DFT results

We ran r2SCAN on r2SCAN+rVV10 geometries on a surface Mo atom (bonded to 10 Mo, and to Si and Cl of the adsorbate; 0.1 Å above the adsorbate-free surface's top heavy atom) beside reacted SiH2Cl2 (split into SiH2 (on Mo) and 2 × Cl (on Mo)) on clean (110) surface of molybdenum (adsorbed at an areal density of 0.89/nm²) (remark: other products may be lower) and found that its atoms-in-molecules (AIM) charge on Mo in the ground state is 0.16 e and its Bader charge of Mo with the core hole (hole charge included) is -0.31 e.